At the HSE06 hybrid DFT level, Si$_{2}$CN$_{4}$ [Pc] shows a calculated largest energy gap near the Fermi level of 5.783 eV and a calculated energy gap between occupied and unoccupied states of 5.783 eV.
According to SCAN, α-tin [Fd$\bar{3}$m] has a density of states within about 0.4 eV of the Fermi energy of 0.091 states/eV per atom.